Simulation summary

We ran r²SCAN+rVV10 on Ba2CaGa2P4 [C2/m] and found that its energy above the convex hull is 0.0 meV per atom, its cohesive energy per atom is 4.05 eV/atom and its crystallographic density D_x is 4.31 g/cm^3.
We ran r²SCAN+SOC on CuGaSeS [I212121] (remark: The undoped crystal's own electrons and holes change the coefficient by 10 μV/K or more up to 10¹⁸ per cm³ at 900 K, and the second set's often at heavier doping and lower temperature too. Those values hang on the gap, and on giving electrons and holes the same relaxation time. r2SCAN usually makes a gap too narrow. HSE06 gives these bands a gap of 1.72 eV) and found that its S_undoped(600 K) with DOS scattering is -749 μV K⁻¹ and its S_undoped(900 K) with DOS scattering is -484 μV K⁻¹.